β-Ga2O3 (space group C2/m, #12), C–C complex (CO–CO), charge +1, spin 1/2, on the O site with 3 Ga at a mean 1.91 Å and the O site with 3 Ga at a mean 1.91 Å, about Ci symmetry, nucleus: O with 4 Ga at 1.87 to 2.05 Å, 2.8 Å from the atom with the most spin, mean of 2 alike by HSE -> ¹⁷O A-tensor eigenvalue of smallest magnitude 5.47 MHz, oxygen-17 hyperfine interaction tensor eigenvalue with the middle absolute value 5.80 MHz, oxygen-17 hyperfine interaction tensor eigenvalue farthest from zero -10.3 MHz, core correction A1c to the ¹⁷O Fermi-contact hyperfine coupling 4.17 MHz
HfO2 (space group Pca21), La on Hf's site next to a vacancy of O, charge 0, spin 1/2, on the O site with 3 Hf at a mean 2.10 Å, about C1 symmetry, nucleus: O with 4 Hf at 2.09 to 2.32 Å, 2.2 Å from the atom with the most spin by HSE (remark: the electron may be partly the host's own) -> ¹⁷O A-tensor eigenvalue of smallest magnitude -13.1 MHz, oxygen-17 hyperfine interaction tensor eigenvalue with the middle absolute value -13.2 MHz, oxygen-17 hyperfine interaction tensor eigenvalue farthest from zero -29.6 MHz, core correction A1c to the ¹⁷O Fermi-contact hyperfine coupling 3.67 MHz